LAK on r2SCAN geometries run on β polymorph of Ga2O3 (C2/m) with 6.3×10²⁰ antimony atoms per cm³ in place of 1.67% of its gallium atoms, periodic supercell, dopant charge state q = 0, site next to 6 O, undoped r2SCAN cell parameters, site point group m, SOC not included (remark: not checked against measurements; another form is close in energy, and other methods may prefer it) finished: calculated centre of gravity of the impurity band in the band gap above the top of the valence band = 2.40 eV, calculated offset from the valence band maximum to the bottom of the in-gap dopant band = 2.29 eV, calculated highest energy of the in-gap dopant band relative to the VB edge = 2.42 eV, electron occupancy of the impurity band in the bandgap = 100 %, fraction of the in-gap impurity band localized on Sb = 35 %, fraction of the in-gap impurity band localized on the nearest neighbors of Sb = 50 %
LAK on r2SCAN geometries run on InGaZnO4 (R3m) with Sb on 6.25% of the Ga sites (7.7×10²⁰ cm⁻³), crystal with Ga and Zn in separate layers, periodic array of neutral dopants, at the undoped r2SCAN lattice, no spin-orbit coupling (remark: not checked against measurements) finished: calculated centre of gravity of the impurity band in the band gap above the top of the valence band = 1.71 eV, calculated offset from the valence band maximum to the bottom of the in-gap dopant band = 1.39 eV, calculated highest energy of the in-gap dopant band relative to the VB edge = 1.78 eV, electron occupancy of the impurity band in the bandgap = 100 %, fraction of the in-gap impurity band localized on Sb = 30 %, fraction of the in-gap impurity band localized on the nearest neighbors of Sb = 44 %
LAK on r2SCAN geometries run on Ge-doped 3C-SiC (F-43m) with 3.12% of the C sites substituted (1.5×10²¹ cm⁻³), periodically doped with neutral impurities, r2SCAN cell parameters from before doping, excluding SOC (remark: not checked against measurements; the valence band edge is ill-defined) finished: calculated centre of gravity of the impurity band in the band gap above the top of the valence band = 0.35 eV, calculated offset from the valence band maximum to the bottom of the in-gap dopant band = 0.18 eV, calculated highest energy of the in-gap dopant band relative to the VB edge = 0.53 eV, electron occupancy of the impurity band in the bandgap = 100 %, fraction of the in-gap impurity band localized on Ge = 25 %, fraction of the in-gap impurity band localized on the nearest neighbors of Ge = 17 %
TASK on r2SCAN geometries run on C-doped GaAs (F-43m, 3.4×10²⁰ cm⁻³, 1.56% of Ga sites substituted), periodically doped with neutral impurities, r2SCAN cell parameters from before doping, excluding SOC (remark: not checked against measurements) finished: calculated centre of gravity of the impurity band in the band gap above the top of the valence band = 1.21 eV, calculated offset from the valence band maximum to the bottom of the in-gap dopant band = 0.71 eV, calculated highest energy of the in-gap dopant band relative to the VB edge = 1.34 eV, electron occupancy of the impurity band in the bandgap = 51 %, fraction of the in-gap impurity band localized on C = 19 %, fraction of the in-gap impurity band localized on the nearest neighbors of C = 32 %